First-principles data

Calculations on the gas-phase dissociative electron attachment e⁻ + As(NH2)(NHtBu)2 → As(NH2)(NHtBu) + NHtBu⁻ with B2GP-PLYP-D3(BJ)//ωB97X-D3(BJ) (remark: not checked against measurements) yield a thermochemical threshold at 0 K of 2.03 eV.